First-principles data

1. Nb2WRuO8 [Cmmm]: PBEsol+DMFT max. long-lived d moment (PM state) 0.116 μ_B, maximum short-time (τ = 0) d-shell moment 1.417 μ_B, quasiparticle mass enhancement 1.068
2. CoAlF₆ [R3̄]: PBEsol+DMFT max. long-lived d moment (PM state) 3.822 μ_B, maximum short-time (τ = 0) d-shell moment 3.842 μ_B